Calculated properties

## amorphous InGaZnO$_{4}$, O atom (bonded to 2 Ga and 1 Zn; 3.54 Å from the defect) at an O vacancy (charge 0; the missing O was bonded to 1 In, 1 Ga and 2 Zn; nearest metals In at 1.7 Å, Zn at 1.9 Å, Zn at 2.1 Å, Ga at 2.6 Å and In at 3.3 Å)
HSE06 on r2SCAN geometries results
remark: such values missed their lab check; a learned potential made the glass
¹⁷O NMR quadrupolar coupling parameter C_Q: 3.44 MHz